Simulation summary

Formula; Space group; Functional; Remark; Hole mass (harmonic mean over directions) [m_e]
PtSnS₄; P3m1, no. 156; DFT (LDA); -; 1.323
Rb2NaInF6; Fm-3m; rSCAN; doubtful; 3.234